First-principles data

crystal  space group  case  functional  result
CdCoF5  Immm  ferromagnetic (001) planes stacked antiferromagnetically  r2SCAN  highest spin moment of any atom 3.263 Bohr magnetons; relative energy (reference: run with ferromagnetic initial moments) -3.99 meV per Co atom
Ga3In3As4Sb2  P3m1  -  PET-OMAD-S (machine-learned potential)  atomic volume 27 Å3/atom
Nb5Pt3  P-4m2  -  r2SCAN  electronic DOS in a window of about ±0.2 eV centered on the Fermi energy 1.164 states/eV per atom
Al7PBi2Sb4  R3m  -  r2SCAN  ΔEf -0.2 eV/atom